{"formula": "cubic double perovskite Sr₂FeMoO₆", "measured": "Sr2FeMoO6 (double perovskite, P4/mmm): density 5714 kg/m³", "xc": "r²SCAN", "volumetric mass density [g/cm3]": 5.72, "ΔE vs. competing phases [meV per atom]": -5, "E_coh per atom [eV atom⁻¹]": 5.68, "electronic density of states at the Fermi level N(EF) [per eV per atom]": 0.16}
{"formula": "Hf2GaAl", "sg": "C2/m", "case": "(31-2) surface", "xc": "r²SCAN", "workfunction [eV]": 4.55}
{"formula": "Be1 Ge1 N2", "sg": "Pmc2₁", "xc": "r²SCAN", "rigidity modulus [GPa]": 159, "modulus of elasticity [GPa]": 381}
{"formula": "Ca1 F5 Ti1", "sg": "C2/c", "case": "(112̄) slab", "xc": "r2SCAN+U+rVV10", "E_vac − E_VBM [eV]": 4.50}
{"formula": "Cs1 Sb1 Sr1", "sg": "Pnma", "xc": "HSE06+D3", "heat of formation [eV atom⁻¹]": -0.94}
{"formula": "Be1 Ga2 O7 Sm2", "sg": "P4̄2₁m", "xc": "r²SCAN", "average volume per atom [Å^3/atom]": 12.4}
{"formula": "Ba1 Ge2 Tc8 Ti10", "sg": "P4/mmm", "xc": "r²SCAN", "average volume per atom [Å^3/atom]": 17.2}
{"formula": "InGeTe", "sg": "R-3m", "case": "neutral In vacancy, In-rich", "xc": "r2SCAN+rVV10", "formation enthalpy [eV]": 2.23}
{"formula": "Bi2 S2 Se1", "sg": "Pnma", "xc": "HSE06", "computed min. direct gap [eV]": 1.85}
{"formula": "Hf16Ta4TlC16Sb8", "sg": "P-3m1", "case": "(0001) surface", "xc": "r2SCAN+rVV10", "workfunction [eV]": 3.61}
{"formula": "AgBiO3", "sg": "R-3", "xc": "r²SCAN", "magnetic moment [μB per atom]": 0.00}
{"formula": "B1 Ir3", "sg": "P6₃/mmc", "case": "(101̄2) slab", "xc": "r²SCAN", "workfunction [eV]": 5.50}
{"formula": "Cu2 Ga9 Ir4", "sg": "Cm", "case": "no spin", "xc": "r²SCAN", "volumetric mass density [g/cm3]": 10.81, "E_coh per atom [eV atom⁻¹]": 4.49, "electronic density of states at the Fermi level N(EF) [per eV per atom]": 0.305}
{"formula": "In3 Lu1 O6", "sg": "Ia3̄", "xc": "r²SCAN", "heat of formation [eV atom⁻¹]": -2.32}
{"formula": "Fe1 N2 W1", "sg": "P6₃/mmc", "case": "(0001) slab", "xc": "r²SCAN", "surface energy per unit area [J m-2]": 1.62}
{"formula": "Ag16In16PSe15S15At", "sg": "P1", "xc": "HSEsol", "computed bandgap [eV]": 0.79}